{"compound": "amorphous SiO2 with 4.1 OH per nm²", "system": "reaction O-H* + Ru(tmm)(CO)3 → O-Ru(CO)3(tmm·H)* (Ru(tmm)(CO)3 = tricarbonyl(trimethylenemethane)ruthenium) at a full inhibitor layer of 2,2,6,6-tetramethyl-3,5-heptanedione (enol) (bound by Hthd + OH* → C11H19O2* + H2O; 1.4 per nm²), less one molecule per cell,, 1.45 nm² cell", "method": "rev-vdW-DF2//r2SCAN+rVV10", "remark": "not checked against measurements; one patch of a glass that a learned potential made; the slab has a lower form", "E_TS relative to the separated reactants [eV]": 0.36, "transition-state energy relative to the adsorbed state [eV]": 1.05, "inhibitor-induced shift in transition-state energy (inhibited minus uninhibited surface, each at its best site) [eV]": 0.12, "reaction energy to the adsorbed products, relative to the separated reactants [eV]": -0.79}
{"compound": "bare W(110) slab", "system": "reaction HfCl4 → HfCl3* + Cl* at a full inhibitor layer of diethyl disulfide (bound by Et2S2 → 2 C2H5S*; 2.7 per nm²), 1.48 nm² cell", "method": "r2SCAN+rVV10", "remark": "not checked against measurements; from a constrained structure, not a true saddle; the inhibitors move aside, over an unknown barrier; the top may be a constrained point on the way into the layer", "E_TS relative to the separated reactants [eV]": -0.13, "inhibitor-induced shift in transition-state energy (inhibited minus uninhibited surface, each at its best site) [eV]": 2.89}
{"compound": "amorphous Si3N4 with surface densities of 4.3 NH2 and 4.3 NH per nm²", "system": "reaction Mo(CO)6 → MoC6O6(NH2)* (in which the surface's Si-N bond parts, with what it took from the surface in brackets) at a full inhibitor layer of pivalic acid (bound by tBuCOOH + NH2* → C5H9O2* + NH3; 3.4 per nm²), less one molecule per cell,, 1.16 nm² cell", "method": "rev-vdW-DF2//r2SCAN+rVV10", "remark": "not checked against measurements; its edge-sharing tetrahedra may be unusually reactive; one patch of a glass that a learned potential made; the slab has a lower form", "E_TS relative to the separated reactants [eV]": 1.93, "transition-state energy relative to the adsorbed state [eV]": 2.45, "inhibitor-induced shift in transition-state energy (inhibited minus uninhibited surface, each at its best site) [eV]": 0.89, "reaction energy to the adsorbed products, relative to the separated reactants [eV]": 0.80}
{"compound": "OH-terminated amorphous HfO2 (6.7 OH nm⁻²)", "system": "reaction [C6H6N]* + HfCp2Cl2 → Cl* + [C6H6N]Hf(C5H5)2Cl (HfCp2Cl2 = dichlorobis(cyclopentadienyl)hafnium) at a full inhibitor layer of aniline (bound by aniline + OH* → C6H6N* + H2O; 4.2 per nm²), 1.19 nm² cell", "method": "HSE06-D3(BJ)//r2SCAN+rVV10", "remark": "not checked against measurements; one patch of a glass that a learned potential made", "E_TS relative to the separated reactants [eV]": 1.47, "transition-state energy relative to the adsorbed state [eV]": 2.26, "reaction energy to the adsorbed products, relative to the separated reactants [eV]": -0.54, "overall reaction energy, separated reactants to separated products [eV]": 0.67}
{"compound": "bare Ru(0001)", "system": "reaction Ru(tmm)(CO)3 → Ru(tmm)(CO)2* + CO* (Ru(tmm)(CO)3 = tricarbonyl(trimethylenemethane)ruthenium) at a full inhibitor layer of bis(dimethylamino)dimethylsilane (bound by SiMe2(NMe2)2 → SiC6H17N2* + ½ H2; 1.9 per nm²), less one molecule per cell,, 1.57 nm² cell", "method": "rev-vdW-DF2//r2SCAN+rVV10", "remark": "not checked against measurements; from a constrained structure, not a true saddle", "E_TS relative to the separated reactants [eV]": -2.70, "transition-state energy relative to the adsorbed state [eV]": 0.05, "inhibitor-induced shift in transition-state energy (inhibited minus uninhibited surface, each at its best site) [eV]": 0.64}
{"compound": "amorphous Al2O3 with 7.2 OH per nm²", "system": "reaction [C6H5N]H* + Hf(NMe2)4 → [C6H5N]Hf(NMe2)3* + HNMe2 (Hf(NMe2)4 = tetrakis(dimethylamido)hafnium) at a full inhibitor layer of aniline (bound by aniline + OH* → C6H6N* + H2O; 4.5 per nm²), less one molecule per cell,, 1.11 nm² cell", "method": "ωB97M-V//r2SCAN+rVV10", "remark": "not checked against measurements; one patch of a glass that a learned potential made; the slab has a lower form", "E_TS relative to the separated reactants [eV]": 0.78, "transition-state energy relative to the adsorbed state [eV]": 1.62, "reaction energy to the adsorbed products, relative to the separated reactants [eV]": 0.16, "overall reaction energy, separated reactants to separated products [eV]": 0.12}